Calculated properties

Calculations on an H atom (of a hydroxyl; nearest O at 0.967 and 2.21 Å; its O has Zn at 2.12 Å (which has 3 O), In at 2.18 Å (5 O), In at 2.32 Å (5 O)) at interstitial H (charge -1; as a hydroxyl; nearest metals In at 2.5 Å, Zn at 2.6 Å, In at 2.8 Å, Zn at 2.8 Å and Zn at 2.8 Å) in low-density a-InGaZnO4 (ρ = 4.75 g/cm³) with LAK on r²SCAN geometries (remark: such values missed their lab check, which had only other elements; a learned potential made the glass; metals trap two of the electrons, and in HSE06 such forms are almost never as stable as charge +1; includes a lasting rearrangement of the glass) yield a C_Q (e²qQ/h) of ²H of 0.300 MHz and a η_Q of 0.01.

With B3LYP-D4/C-PCM with 12 explicit outer waters, we obtain for the dication [Mg(NH3)(H2O)5]²⁺ in water (singlet state, octahedral geometry) a mean magnesium–ammonia bond length of 2.181 Å, an average magnesium–water bond length of 2.113 Å, a count of donated hydrogen bonds to outer-sphere water of 9 and a n_HB accepted from outer-shell waters of 4.

Calculations on the reaction CH3* → CH2* + H* (decomposition of an adsorbed fragment; the group's H moves to a surface Si atom that is two bonds from its site) at two neighbouring top atoms (Si-CH3 and bare Si) on 4H-SiC(0001), otherwise H-terminated (A = 0.98 nm² per surface cell) with HSE06-D3(BJ)//r²SCAN+rVV10 (remark: r2SCAN+rVV10 missed its lab check on barriers) yield an E_a of 1.39 eV and a reverse barrier of 0.81 eV.

With r²SCAN-D4/SMD//B3LYP-D4, we obtain for the reaction of H3PO4 with Sc(OH)F(H2O)–OSc(OH)2(H2O) (model compound for Sc2O3) that cleaves the Sc–O linkage in aqueous solution (microsolvated by 3 extra waters, 1 mol/L etchant, metal binds the entering ligand first) (remark: this method missed its lab check; the change with temperature is unreliable; rough, as its top isn't a saddle; the metal has fewer neighbors than in many solids, so may react far more easily than its film; the metal may hold too few waters; ωB97M-V's barriers on metals are below measured ones; forms with a further bridge, which can be much lower, were left out) a log10 of the Eyring rate constant per bond (s⁻¹) at 80 °C and 1 M etchant of 9.1 and a log10 of the Eyring rate constant per bond (s⁻¹) at 160 °C and 1 M etchant of 9.9.

Calculations on oxygen interstitial defect in a-In-Ga-O, In/Ga = 1/2 (at a site where it rests at charge 0 as a peroxide ion, with O bonded to Ga at 1.82 Å, and O bonded to Ga at 1.81 Å, Ga at 2.22 Å, Fermi level at the conduction band minimum, against ½O2) with HSE06 (relaxed in HSE06) (remark: a learned potential made the glass; not checked against measurements, and a related check on crystals missed; one site in one model; includes a lasting rearrangement of the glass) yield a formation energy of the defect in the -2 charge state of -1.82 eV.

With r²SCAN+rVV10//rev-vdW-DF2, we obtain for the reaction HCN* → CN* + H* on Si-terminated C54-TiSi2(111) (remark: not checked against measurements; the surface itself rearranges) a reaction energy with each species adsorbed separately of 0.61 eV.

Calculations on a C atom (bonded to 3 H and Pt, and to 2 Ru of the surface) of intact adsorbed Pt(MeCp)Me3 on RuAl(110) (clean surface) (adsorbate coverage of 1.00 per nm²) with r²SCAN on r²SCAN+rVV10 geometries (remark: partly dissociated, with a bond stretched by over 18%; at best metastable, as a reacted form is lower) yield a ground-state q_Bader(C) of -0.33 e, a Bader charge on C in the core-hole state, including the charge of the hole of -1.08 e and an increase in the adsorbate's Bader electron population with the core hole (an overestimate of the charge transfer) of 0.71.

With r²SCAN ΔSCF on r²SCAN+rVV10 geometries, we obtain for a surface Mg atom (bonded to 4 O, and to 2 F of the adsorbate; 0.2 Å above the adsorbate-free surface's top heavy atom) beside reacted F2 (split into 2 × F (on Mg)) on MgO(100) (clean surface) (adsorbate coverage of 0.71 per nm²) (remark: its lab check passed, but had no case like this; other products may be lower) a Mg 2p3/2 CLS relative to the substrate component of 0.99 eV, a Mg 2p3/2 core-level shift excluding final-state screening, relative to the same line of the substrate of 0.55 eV and a Mg 2p3/2 core-level shift from the substrate line (final-state part only) of 0.44 eV.

With r²SCAN+rVV10//rev-vdW-DF2, we obtain for the CH3C(O)2CC(CH)O/Ru(10-15) adsorption system (remark: the same calculation in rev-vdW-DF2 missed its lab check) a formation energy (gas-phase references: CH4, H2O, H2) of 4.81 eV.

With transition-state theory on rev-vdW-DF2//r²SCAN+rVV10, we obtain for AsH3 adsorbed on amorphous Al2O3 with 7.2 OH/nm² (A = 1.11 nm² per cell) (remark: not checked against measurements; one patch of a glass that a learned potential made; the slab has a lower form) an activation energy for molecular desorption from the Arrhenius equation at 250 °C of 0.22 eV, a log10 of the rate coefficient for molecular desorption in s⁻¹ at 150 °C of 12.3 and a log10 of the rate coefficient for molecular desorption in s⁻¹ at 250 °C of 12.8.

Calculations on F on O's site in amorphous In-Zn oxide (In:Zn = 1:2) (at an O site originally bonded to Zn at 1.92 Å, Zn at 1.99 Å, Zn at 2.06 Å, In at 2.28 Å, Fermi level at the conduction band minimum, against ½F2 and ½O2) with HSE06 (remark: a learned potential made the glass; not checked against measurements; one site in one model; includes a lasting rearrangement of the glass) yield a formation energy of the defect in the +1 charge state of -1.38 eV.

Calculations on an O atom (neighbours Zn at 1.88 Å (which has 4 O), Zn at 1.94 Å (4 O), Zn at 2.00 Å (4 O); 1.52 Å from the defect) at an O vacancy holding one H (charge -1; as H on metal; the missing O was bonded to 1 Ga and 2 Zn; nearest metals Zn at 1.6 Å, Zn at 1.9 Å, Ga at 2.0 Å, Zn at 2.9 Å and Ga at 3.3 Å) in amorphous oxide with a metal composition of In:Ga:Zn = 1:1:2 with r²SCAN ΔSCF (remark: not checked against measurements; a learned potential made the glass; it may ionize in a larger cell; metals trap two of the electrons, and in HSE06 such forms are almost never as stable as charge +1; without the cell's charged background, about 0.2 eV higher per unit of positive charge) yield an O 1s core-level shift (CLS) from the mean O binding energy in the pristine film of -1.36 eV.

With transition-state theory on r²SCAN+rVV10 (no better than guessing on published processes), we obtain for the initial uptake of Hf(NO3)4 after the inhibitor acetic acid (100 Pa; a full layer wherever it stays) on clean Cu(111) vs. amorphous SiO2 with 4.1 OH/nm² (under 10 Pa of precursor) (remark: this method missed its lab check on sticking probabilities; first steps on ideal surfaces, not a film's selectivity; one patch of a glass that a learned potential made; the limits are for a further step that takes 1 s or no time; the slab has a lower form; this approach missed its lab check on selectivity; uptake on Cu(111) is rough) a lower bound on the uptake rate on Cu(111) relative to that on SiO2 at 150 °C, as log10 of -6.2 and an upper limit of log10 of the uptake rate on Cu(111) over that on SiO2 at 150 °C of 2.9.

With r²SCAN+rVV10, we obtain for a T-phase (P42/nmc) ZrO2 (112) film with 5 layers of metal ions and vacuum on both sides (symmetry-restricted bare slab, Miller indices for a 3.6 × 3.6 × 5.2 Å cell) (remark: not checked against measurements; keeps its phase only while its symmetry is held) an average bond length d_avg of surface O coordinated to 3 metal atoms of 2.20 Å and an average Bader charge of 3-fold coordinated surface O of -1.31 e.

Calculations on the reaction Hf(acac)3* + F* + Sn(acac)2(g) → Hf(acac)4* + SnF(acac)(g) at a top Hf atom (originally bonded to 5 F and 1 O) on amorphous HfO2 film surface carrying 6.7 fluorine atoms per nm² (surface area of 1.19 nm² per cell) with rev-vdW-DF2//r²SCAN+rVV10 (remark: not checked against measurements; a state may be metastable; crowded by its periodic images; one patch of a glass that a learned potential made; the surface is metastable, as it has a lower form) yield a reaction energy of the ligand's uptake of 0.11 eV.

Calculations on MoOS → MoO + S (gas phase) with B2GP-PLYP-D3(BJ)//ωB97X-D3(BJ) (remark: not checked against measurements) yield a bond strength (BDE, 0 K) of 5.00 eV.

Calculations on a P-for-In substitution (PIn) in bixbyite In2O3 (space group #206) (In site with C2 symmetry, charge state +2, free-carrier scattering neglected, defect concentration 1 × 10²⁰ cm⁻³) with r²SCAN + T-matrix and Boltzmann transport (remark: this method missed its lab check on dopants that give free carriers; the defect's scattering is probably a little low) yield a LTC at 300 K with the defect modelled solely by changes in interatomic force constants of 8.15 W/m·K.

Calculations on O at the Σ7 (321)[-111] symmetric tilt grain boundary in fcc Cu (1.05 solute atoms per nm²) with RPBE (remark: the same calculation in r2SCAN missed its lab check) yield an E_seg at the most stable site (reference: most stable site in bulk Cu, negative = bound) of -0.78 eV.

Calculations on polar orthorhombic (Pca21) Hf0.5Zr0.5O2 ((011) film, +1% biaxial strain, one Hf16Zr16O64 SQS) with PBEsol (remark: not checked against measurements) yield a one third of the trace of the static dielectric tensor at fixed strain of 25.3, an ε_⊥ (static, normal to the film plane, fixed strain) of 26.4, a mean optical dielectric constant of 5.33, an ε_a at fixed strain (static, long axis) of 22.1, a κ along b (static, fixed strain) of 27.7 and a static relative permittivity ε_r along the polar c-axis at constant strain of 26.0.

Calculations on a shorted capacitor of wurtzite Al0.67Sc0.33N (0001) between Rh(110) electrodes (8 cation planes thick, ordered alloy with zigzag chains of the rarer cation, fcc Rh strained to fit the film, abrupt single-domain model, at the interface that the polarization points toward) with r²SCAN+rVV10 (remark: not checked against measurements; the electrode is strained by up to 5.0%) yield a number of contacts per unit area between film Sc and electrode Rh atoms of 14.5 per nm², a minimum distance between Sc in the film and Rh in the electrode of 2.52 Å and an average Sc–Rh contact length (Sc in the film, Rh in the electrode) of 3.00 Å.

With transition-state theory on ωB97M-V//r²SCAN+rVV10, we obtain for the reaction N-H* + BCl3 → N-BCl2* + HCl on a-Si2N2O with NH2, OH and NH surface densities of 1.7, 3.4 and 3.4 nm⁻² (at a gas pressure of 10 Pa, in a 1.18 nm² simulation cell) (remark: r2SCAN+rVV10 missed its lab check on sticking probabilities; its edge-sharing tetrahedra may be unusually reactive; one patch of a glass that a learned potential made; the adsorbed by-product has given its proton to another atom; the slab has a lower form; with estimated vibrations) a log10 of the reverse rate constant in s⁻¹ at 250 °C of 9.7.

Calculations on gaseous SiMe(CF3) (name: methyl(trifluoromethyl)silicon) with ωB97M-V//ωB97X-D3(BJ) (remark: not checked against measurements) yield a vertical IP of 9.37 eV, an adiabatic ionization energy (AIE) of 8.88 eV, an EA (vertical) of 1.06 eV and a vertical detachment energy of the anion of 1.37 eV.

With rev-vdW-DF2, we obtain for an ordered monolayer of the amine C6H7N (R-NH2 → RNH2*, R = phenyl) on adsorbate-free W(110) surface (coverage 3.54 molecules nm⁻², 1 per surface cell) (remark: this kind of calculation missed its lab check; such tilts were far too large) a tail tilt angle θ from the surface normal of 51 deg.

Calculations on AlN(10-10), with one OH on each top Al and one H on each top N, after replacing 4.3 OH per nm² by Cl (surface area of 0.93 nm² per cell) with r²SCAN+rVV10 (remark: from a provisional projection; the starting surface has a lower form) yield a ⟨ICOHP⟩ of intact Al–N back bonds, before modification, surface Al sites taking up 1 added Cl of -5.43 eV and a mean ICOHP of the intact Al–N back bonds after modification, for surface Al bonded to 1 added Cl of -5.38 eV.

Calculations on an O atom (bonded to 2 In and 1 Ga; 3.19 Å from the defect) at interstitial H (charge -1; as H on metal; nearest metals In at 1.9 Å, In at 2.0 Å, Ga at 3.2 Å, Ga at 3.3 Å and In at 3.3 Å) in amorphous oxide with a metal composition of In:Ga:Zn = 2:1:1 with r²SCAN (remark: not checked against measurements; a learned potential made the glass; usually not the lowest form at this charge; without the cell's charged background, about 0.2 eV higher per unit of positive charge; with the core hole its sign may differ) yield an initial-state O 1s binding energy relative to the average for oxygen in the defect-free film of -0.15 eV and an initial-state ΔBE(O 1s) vs. the same atom without the defect of -0.10 eV.

Calculations on gaseous TaOCl2 (name: dichlorooxotantalum) with ωB97X-D3(BJ) yield a ZPE of 0.138 eV.

Calculations on the HF-assisted Si(NH2)2(OH)-NHSiH3 + H2O reaction (aqueous Si–N cleavage, silicon nitride cluster model) (1 M etchant, 3 more waters treated explicitly, associative channel) with PBE0-D3(BJ)/SMD//B3LYP-D4 (remark: this method missed its lab check; probably overstates the barrier, as another protonated group would leave first; ωB97M-V's Si-N barriers are far below those from measured etch rates) yield a free energy of activation ΔG_act (25 °C, max. rise from reactants or any prior minimum, even off-path) of 49.7 kJ mol⁻¹ and a log10 of the Eyring rate constant per bond (s⁻¹) at 25 °C and 1 M etchant of 4.1.

With r²SCAN+rVV10, we obtain for a free-standing (-101) film of 8 cation layers cut from monoclinic (P21/c) Hf0.5Zr0.5O2 (Hf and Zr in alternate planes, with 3 × (O added as a peroxide) on each face per 35 Å² cell) (remark: not checked against measurements) a layer-resolved ECoN averaged over both slab faces, cation layer 1 from the surface of 7.2, a layer-resolved ECoN averaged over both slab faces, cation layer 2 from the surface of 7.2, a layer-resolved ECoN averaged over both slab faces, cation layer 3 from the surface of 6.7 and a layer-resolved ECoN averaged over both slab faces, cation layer 4 from the surface of 6.7.

With r²SCAN+rVV10, we obtain for one Cr atom on a free-standing 1H-MoSe2 sheet with an O impurity on one Se site of the upper surface (adsorbed from below) a Bader charge of Cr of 0.61 e, a Hirshfeld atomic spin moment, Cr of 4.75 μ_B, a net spin moment of 6 μ_B and a d_min(Cr–Se) of 2.55 Å.

With optB88-vdW//rev-vdW-DF2, we obtain for cyclo[CCCH2CH2CCHCH2CH2]* + O* → cyclo[CCCH2CH2CCCH2CH2]* + OH* on Ir(211) (remark: not checked against measurements) a reaction energy with each species adsorbed separately of 0.53 eV.

Calculations on the reaction Al(N(CH3)2)2(CH3)* → Al(N(CH3)2)2* + CH3* on Al-terminated Al3Ti(110) with optB88-vdW//rev-vdW-DF2 (remark: the same calculation in rev-vdW-DF2 missed its lab check) yield a forward activation barrier from the adsorbed reactant of 0.78 eV and an apparent activation energy relative to the gas-phase reactant of -1.86 eV.

With HSE06, we obtain for polar orthorhombic (Pca21) ZrO2 with V on 12.5% of the cation sites and N on 6.25% of the anion sites (zero external stress, one Zr28V4O60N4 SQS supercell, one domain, index 1 for the long axis and 3 for the polar axis, pointing along P relative to fluorite) (remark: not checked against measurements; the polar phase is strongly distorted; a more distorted form of the stress-free polar phase is lower) an elastic constant C11 of 243 GPa, an elastic constant C22 of 371 GPa, an elastic constant C33 of 352 GPa, an elastic constant C23 of 134 GPa, an elastic constant C13 of 67 GPa and an elastic constant C12 of 114 GPa.